Computed values

1. NpLaCl6 in No. 174, 237Np Mössbauer spectroscopy: r2SCAN chemical isomer shift of neptunium with respect to NpAl2 35 mm/s
2. CaRbICl2 in No. 123: r²SCAN+rVV10 E_form -2.32 eV/atom
3. VSb2F8 in No. 15: r²SCAN+U spin splitting between the valence band edges 3.24 eV, spin splitting between the conduction band edges 0.07 eV
4. C8H10 in No. 14: r²SCAN+rVV10 minimum C–H interatomic distance 1.08 Å, shortest C–C distance 1.39 Å
5. Cd4Ag3 in No. 71: r2SCAN reflectivity at 450 nm 74 %, reflectivity at 550 nm 71 %, reflectivity at 633 nm 75 %, reflectivity at 650 nm 75 %
6. RhRuCaC2 in No. 119: r2SCAN ħω_p 3.82 eV, rms electron group velocity at E_F 4.78 ×10⁵ m/s, bulk resistivity × electron mean free path 17.8 ×10⁻¹⁶ Ω m², plasma frequency along the direction where it is lowest 3.38 eV, ω_p,max 4.02 eV, ρλ product along the best axis 16.5 ×10⁻¹⁶ Ω m²
7. Mg5Sb4 in No. 64: r2SCAN interband contribution to ε_2 at 3 eV 22, interband contribution to ε_2 at 5 eV 7.5
8. Cr3TiP6O24 in No. 1: r²SCAN+U shifted to the HSE06 gap computed absorption onset energy minus bandgap 0.02 eV, direct-transition absorption onset at α = 10 × 10⁴ cm⁻¹ 1.22 eV, absorption coefficient at 589 nm from direct transitions 32 per μm, theoretical maximum power conversion efficiency of a 0.5 μm thick solar cell from direct absorption 32.5 %
9. GaHfNi2 in No. 194: r2SCAN unscreened Drude ħω_p 4.54 eV, minimum Drude plasma frequency over polarization directions 3.41 eV, energy of the lowest-lying plasmon 14.87 eV, opaque-surface solar absorptance α_sol 48 %, T_vis of a 10 nm film 33 %, bandwidth of hyperbolic dispersion 0.00 eV
10. Ca3O6S in No. 36: r2SCAN energy separation between the two highest valence bands 0.40 eV
11. IrZr4N2 in No. 63: r2SCAN ρλ along the worst axis 46.8 ×10⁻¹⁶ Ω m²
12. IrPd3Ge2 in Ibam: r2SCAN CIELAB lightness 78, redness (a*) 2, colour coordinate b* 3, CIELAB chroma C* 4
13. Pt3PdCa2As4 in No. 115: r2SCAN principal EFG component V_zz at the Ca site -0.24 ×10²¹ V/m², EFG asymmetry parameter η at the Ca site 0.72, unsigned quadrupole coupling constant (QCC) of Ca 0.240 MHz, highest Ca NQR frequency 0.049 MHz
14. GaAgTeSe in No. 24: r²SCAN+rVV10 average Bader charge of Ag 0.25 e, average Bader charge of Ga 0.90 e, average Bader charge of Te -0.42 e, average Bader charge of Se -0.72 e
15. Nb2CrBa3O9 in No. 164: r²SCAN+U bulk modulus B 174 GPa
16. Ga2AuSc5 in No. 140: r2SCAN interband contribution to ε_2 at 3 eV 8.6, interband contribution to ε_2 at 5 eV 6.6